At the r2SCAN+D3(BJ) level, C4H9NO2Se (P-1) shows a V/N of 8.9 Å3/atom.
At the DFT-r2SCAN level, RhTa4 (I4/m) shows a density of states within about 0.2 eV of the Fermi energy of 0.640 states/eV per atom.
According to RPA@PBEsol, CoCrIrSn (F-43m) (remark: doubtful: it includes the strain energy of another functional's geometry) has a ΔE_f of -0.07 eV atom⁻¹.
According to DFT-PBEsol, Pd3In4 (C2/m) has a ΔE_f of -0.42 eV atom⁻¹.
According to M06, AsAu2Cs4P (Amm2) ([100] axis strained uniaxially by -1.6%) has a calculated bandgap energy of 2.06 eV.
According to MACE-MPA-0 (machine-learned potential), Y6In3O2 (I4/mmm) has a Hill shear modulus of 29.73 GPa, a Young's modulus (Voigt–Reuss–Hill average) of 75.92 GPa, a c11 of 91.22 GPa, a c12 of 46.78 GPa, a c13 of 31.60 GPa and a c33 of 107.7 GPa.
At the DFT-r2SCAN level, LiOTl (P63mc) (remark: doubtful: it includes the strain energy of another functional's geometry) shows an energy relative to the Pmmn phase of 99.22 meV/atom.
At the DFT-r2SCAN level, AsCu2PZr8 (P4/m) shows a density of states within about 0.4 eV of the Fermi energy of 0.831 states/eV per atom.
According to MACE-MPA-0 (machine-learned potential), BaBi2Se6 (P-31m) has a ΔE_f of -0.50 eV atom⁻¹.
According to DFT-r2SCAN, Co4Ga5Rh (P4/mmm) has a net magnetization of 0.18 μ_B/atom.
According to optB86b-vdW, HfTiNi2Si2 (Amm2) (+3% biaxial strain in the (001) plane) (remark: doubtful: the average over energy may be far from the value at the Fermi level itself, and can even change the other way) has a density of states within about 0.2 eV of the Fermi energy of 0.653 states/eV per atom.
At the rVV10 level, GeI4Mn (C2/m) (remark: doubtful) shows a harmonic mean of the directional hole effective masses of 0.699 mₑ.